V6GeSi [Pm-3] by r2SCAN meta-GGA → V/N 13 A^3/atom
CsB₉H₁₄ [P1̄, No. 2] by r2SCAN meta-GGA → electron effective mass me* at 6° from a 1.7 m_0, effective mass of electrons at an angle of 18° to [011̄] 6.2 m_0, effective mass of electrons at an angle of 14° to [011] 18 m_0